{"formula": "PdNi intermetallic", "sg": "R-3m", "case": "+2% (0001) biaxial strain", "xc": "MEAM (force field)", "strain energy [meV atom⁻¹]": 9.901, "mean in-plane stress σ∥ (positive = tensile) [GPa]": 5.647}
{"formula": "ZrWC2", "sg": "P-6m2", "case": "+1.2% biaxial strain in the (0001) plane", "xc": "SevenNet-l3i5 (machine-learned potential)", "strain energy [meV atom⁻¹]": 5.345, "mean in-plane stress σ∥ (positive = tensile) [GPa]": 5.761}
{"formula": "tin silicide (SnSi7)", "sg": "P21/m", "case": "-0.8% uniaxial deformation along [001]", "xc": "MACE-MPA-0 (machine-learned potential)", "strain energy [meV atom⁻¹]": 0.554, "uniaxial stress (tension positive) [GPa]": -1.003}
{"formula": "magnesium oxide (MgO)", "case": "+2.4% (001) biaxial strain", "xc": "rigid-ion Morse (force field)", "strain energy [meV atom⁻¹]": 10.00, "mean in-plane stress σ∥ (positive = tensile) [GPa]": 6.582}
{"formula": "Ca2NH", "sg": "P-3m1", "case": "-2% uniaxial deformation along [0001]", "xc": "DFT-PBEsol", "strain energy [meV atom⁻¹]": 2.395, "uniaxial stress (tension positive) [GPa]": -2.256}
{"formula": "M-YNbO4", "case": "-1.6% uniaxial deformation along [100]", "xc": "MACE-MPA-0+D3(BJ) (machine-learned potential)", "strain energy [meV atom⁻¹]": 1.646, "uniaxial stress (tension positive) [GPa]": -2.692}
{"formula": "In2PAs", "sg": "P-4m2", "case": "+2% (100) biaxial strain", "xc": "DFT (LDA)", "strain energy [meV atom⁻¹]": 7.559, "mean in-plane stress σ∥ (positive = tensile) [GPa]": 2.340}
{"formula": "Ti4MoN5", "sg": "C2/m", "case": "-3% biaxial strain in the (001) plane, other dimensions held", "xc": "GFN1-xTB (tight binding)", "strain energy [meV atom⁻¹]": 26.12, "mean in-plane stress σ∥ (positive = tensile) [GPa]": -16.25}
{"formula": "cubic SrTiO3", "sg": "Pm-3m", "case": "+2% biaxial strain in the (001) plane, other dimensions held", "xc": "DFT (LDA)", "strain energy [meV atom⁻¹]": 12.59, "mean in-plane stress σ∥ (positive = tensile) [GPa]": 8.730}
{"formula": "Mo2SSe2Te", "sg": "P3m1", "case": "+1.6% biaxial strain in the (0001) plane", "xc": "MACE-MPA-0+D3(BJ) (machine-learned potential)", "strain energy [meV atom⁻¹]": 5.800, "mean in-plane stress σ∥ (positive = tensile) [GPa]": 2.726}
{"formula": "tungsten molybdenum sulfide (WMoS4)", "sg": "P-6m2", "case": "+3% (0001) biaxial strain", "xc": "GFN1-xTB (tight binding)", "remark": "doubtful: it relaxed to a cell whose proportions differ from the given one's by over 8%", "strain energy [meV atom⁻¹]": 19.70, "mean in-plane stress σ∥ (positive = tensile) [GPa]": 5.798}
{"formula": "wurtzite ZnS", "case": "(10-10) biaxial strain, ε∥ = +1.5%, ε⊥ = 0", "xc": "Stillinger-Weber (force field)", "strain energy [meV atom⁻¹]": 4.315, "mean in-plane stress σ∥ (positive = tensile) [GPa]": 2.230}
{"formula": "Sn2SeTe", "sg": "Amm2", "case": "-3% (001) biaxial strain", "xc": "rev-vdW-DF2", "strain energy [meV atom⁻¹]": 21.74, "mean in-plane stress σ∥ (positive = tensile) [GPa]": -4.098}
{"formula": "Ti2TaNbRu4", "sg": "P4/mmm", "case": "+1% biaxial strain in the (001) plane", "xc": "PET-OMat-S (machine-learned potential)", "strain energy [meV atom⁻¹]": 2.520, "mean in-plane stress σ∥ (positive = tensile) [GPa]": 2.686}
{"formula": "GeCSi10", "sg": "Cm", "case": "+2.25% [010]/[001] shear strain", "xc": "PET-MAD-S 1.6 (machine-learned potential)", "strain energy [meV atom⁻¹]": 1.332, "σ_shear [GPa]": 1.021}
{"formula": "indium gallium aluminum oxide (In2GaAlO6)", "sg": "P-6m2", "case": "+2% uniaxial deformation along [0001]", "xc": "DFT-PBE", "strain energy [meV atom⁻¹]": 2.696, "uniaxial stress (tension positive) [GPa]": 4.010}